Calculated properties

- amorphous In-Ga-Zn oxide (In:Ga:Zn = 3:1:1), H atom (of a hydroxyl; nearest O at 0.971 and 2.14 Å; its O has Ga at 2.03 Å (which has 6 O), In at 2.18 Å (4 O), In at 2.22 Å (6 O)) at interstitial H (charge -1; as a hydroxyl; nearest metals Ga at 2.3 Å, In at 2.5 Å, In at 2.5 Å, In at 2.8 Å and Ga at 2.9 Å): HSE06 on r²SCAN geometries (remark: such values missed their lab check, which had only other elements; a learned potential made the glass; it may ionize in a larger cell; metals trap two of the electrons, and in HSE06 such forms are almost never as stable as charge +1; includes a lasting rearrangement of the glass) ²H quadrupolar coupling constant (C_Q) 0.283 MHz, η (EFG) 0.03